First-principles data

fluorinated m-ZrO2(-111), F areal density 18.0 × 10¹⁴ cm⁻², reaction Zr(acnac)2* + F* + Hacnac(g) → Zr(acnac)3* + HF(g) (acnac = 4-iminopent-2-en-2-olate) at a top Zr atom (originally bonded to 6 F; already out on the surface, 6.4 Å from its lattice site), after surface restructuring, in a cell of 1.33 nm² | ωB97M-V//r2SCAN+rVV10 (remark: not checked against measurements; crowded by its periodic images; includes a rearrangement of the surface; the last uptake includes an O atom's return to its site; the surface has many rebuilt forms, and lower ones may exist; the surface is metastable, as it has a lower form) | ΔE_rxn for the ligand-uptake step: 0.41 eV
five-coordinate site of GaF3(01-12), reaction Ga* + en(g) → Ga(en)* (en = ethylenediamine) at a top Ga atom (originally bonded to 5 F), surface unit cell of 2.01 nm² | r2SCAN+rVV10 (remark: not checked against measurements) | ΔE_rxn for the ligand-uptake step: -3.52 eV
α-AlF3(01-12) carrying one AlF3 adspecies, reaction Al(OH)* + F* + H2O(g) → Al(OH)2* + HF(g) at the added Al atom (originally bonded to 5 F), surface unit cell of 1.92 nm² | ωB97M-V//r2SCAN+rVV10 (remark: not checked against measurements) | ΔE_rxn for the ligand-uptake step: 0.08 eV
surface-fluorinated α-Al2O3(0001), 15.3 F nm⁻², reaction Al(OiPr)2* + F* + iPrOH(g) → Al(OiPr)3* + HF(g) at a top Al atom (originally bonded to 3 O and 3 F), surface unit cell of 1.37 nm² | ωB97M-V//r2SCAN+rVV10 (remark: not checked against measurements; a state may be metastable) | ΔE_rxn for the ligand-uptake step: 1.41 eV
β-ZrF4(100) with one added ZrF4 unit, reaction Zr(HCOO)* + F* + HCOOH(g) → Zr(HCOO)2* + HF(g) at the added Zr atom (originally bonded to 6 F), surface unit cell of 1.54 nm² | ωB97M-V//r2SCAN+rVV10 (remark: not checked against measurements) | ΔE_rxn for the ligand-uptake step: -0.58 eV
BaF2(111), reaction Ba(CH3)* + F* + CH4(g) → Ba(CH3)2* + HF(g) at a top Ba atom (originally bonded to 7 F), 1.48 nm² cell | ωB97M-V//r2SCAN+rVV10 (remark: not checked against measurements) | ΔE_rxn for the ligand-uptake step: 3.11 eV